Crystal & System & Method & Remark & ΔG$_{PC}$ relative to isolated reactants (T = 25 °C) [kJ/mol] \\
\hline
HF-induced Ti–O bond scission in Ti(OH)$_{3}$-OSi(OH)$_{3}$ (a cluster representing titanium silicate) in water & with 3 extra explicit water molecules and 1 M etchant, route where the new group first attaches to the metal & LC-ωPBE-D3(BJ)/SMD//B3LYP-D4 & this method missed its lab check; includes the metal's uptake of water; the metal may hold too few waters; forms with a further bridge, which can be much lower, were left out & -8.5 \\
Ge–Si bond cleavage in GeH(OH)$_{2}$-SiH$_{3}$ (SiGe cluster model) by OH⁻ and N(CH$_{3}$)$_{4}$⁺ in aqueous solution & extra explicit H2O: 3, etchant: 1 mol/L, preassociated, mechanism: associative & ωB97M-V/C-PCM//B3LYP-D4 & this method missed its lab check & -31.4 \\
breaking of the Si–O bond (SiF$_{2}$-O in ring SiF$_{2}$O(SiH$_{2}$O)$_{4}$, cluster model of SiO$_{2}$) by H$_{3}$PO$_{4}$ in aqueous solution & 3 additional explicit water molecules, 1 M etchant, associative mechanism & ωB97M-V/SMD//B3LYP-D4 & this method missed its lab check & 36.5 \\
the aqueous cleavage of the Si-O bond of Si(OSi(OH)3)2(OH)-OSi(OH)3 (a cluster model of SiO2) by H3PO4 & 3 further explicit waters, etchant at 1 mol/L, associative path & ωB97M-V/SMD//B3LYP-D4 & this method missed its lab check & 23.6 \\
HF$_{2}$⁻ attack on a Sn(OH)$_{3}$-OSn(OH)$_{3}$ cluster representing SnO$_{2}$ with Sn–O bond rupture in aqueous medium & with 2 extra explicit water molecules and 1 M etchant, route where the new group first attaches to the metal & PBE0-D3(BJ)/SMD//B3LYP-D4 & this method missed its lab check; includes the metal's uptake of water; the metal may hold too few waters; forms with a further bridge, which can be much lower, were left out & -86.9 \\
the aqueous cleavage of the Si-O bond of Si(OSiH3)F2-OSiH3 (a cluster model of SiO2) by water & 1 further explicit water, in pure water, associative path & ωB97M-V/SMD//B3LYP-D4 & this method missed its lab check & 27.4 \\
the aqueous cleavage of the Ge-Ge bond of Ge(OH)3-GeH3 (a cluster model of germanium) by NH2O⁻ & 3 further explicit waters, etchant at 1 mol/L, associative path & ωB97M-V/C-PCM//B3LYP-D4 & this method missed its lab check & -33.2 \\
wet-etch step in which HF$_{2}$⁻(aq) cleaves the Si-Si bond of Si(OH)$_{3}$-Si(OH)$_{3}$ (cluster model of Si) & 3 additional explicit water molecules, 1 M etchant, associative mechanism & ωB97M-V/C-PCM//B3LYP-D4 & this method missed its lab check & -149.6 \\
the aqueous cleavage of the Si-O bond of Si(OH)2F-OSiH3 (a cluster model of SiO2) by HF with H3PO4 & 3 further explicit waters, etchant at 1 mol/L, its parts already together, associative path & ωB97M-V/SMD//B3LYP-D4 & this method missed its lab check & 19.3 \\
aqueous Si-N acid hydrolysis of Si(OH)$_{3}$-NHSi(NH$_{2}$)$_{3}$ (SiN cluster model) with H$_{3}$O⁺ & 3 additional explicit water molecules, 1 M etchant, associative mechanism & PBE0-D3(BJ)/SMD//B3LYP-D4 & this method missed its lab check & -56.9 \\
HF$_{2}$⁻ attack on a SiH$_{2}$(GeH$_{3}$)-GeH$_{3}$ cluster representing SiGe with Si–Ge bond rupture in aqueous medium & 4 additional explicit water molecules, 1 M etchant, associative mechanism & PBE0-D3(BJ)/SMD//B3LYP-D4 & this method missed its lab check & -26.2 \\
F⁻ attack, with NH$_{4}$⁺, on the Si-Si bond of SiF$_{2}$-Si in water, at an edge site of a ten-atom Si cluster capped with H that models a Si(100) surface & extra explicit H2O: 3, etchant: 1 mol/L, preassociated, mechanism: associative & ωB97M-V/SMD//B3LYP-D4 & this method missed its lab check & -112.3 \\
reaction GeF$_{3}$-GeH$_{3}$ + H2O (Ge-Ge cleavage, aqueous, Ge cluster model) & model with 3 extra explicit waters, reacting associatively in pure water & r2SCAN-D4/SMD//B3LYP-D4 & this method missed its lab check & 11.3 \\
Si–Si bond scission by NH$_{2}$O⁻ in water for the silicon model cluster Si(SiH$_{3}$)$_{2}$F–SiH$_{3}$ & 3 additional explicit water molecules, 1 M etchant, associative mechanism & ωB97M-V/SMD//B3LYP-D4 & this method missed its lab check & -130.2 \\
aqueous cleavage of the Si-Sb bond of SiF3-SbH2 (a cluster model of antimony-doped silicon) by water & model with 3 extra explicit waters, reacting associatively in pure water & ωB97M-V/C-PCM//B3LYP-D4 & this method missed its lab check & -56.9 \\
HF-induced Si–Si bond breaking in the water-solvated silicon model cluster Si(OH)$_{3}$-Si(OH)$_{3}$ & 3 additional explicit water molecules, 1 M etchant, associative mechanism & PBE0-D3(BJ)/SMD//B3LYP-D4 & this method missed its lab check & -120.4 \\